{"compound": "antifluorite dipotassium selenide", "space_group": "Fm-3m, No. 225", "method": "revPBE", "formation energy [eV per atom]": -1.08, "experiment": "formation enthalpy = -395 kJ/mol (298 K)"}